First-principles data

Crystal	Functional	Areal energy density of the interface [J m-2]
PtSi on Si(001)	DFT-r2SCAN	0.83
Si(110)–VSi2 interface, with interfacial Ge	DFT-r2SCAN	1.61
AlN(000-1)–TiN interface	DFT-r2SCAN	1.28
Ru2Si on Si(001), with segregated Be	DFT-r2SCAN	-0.20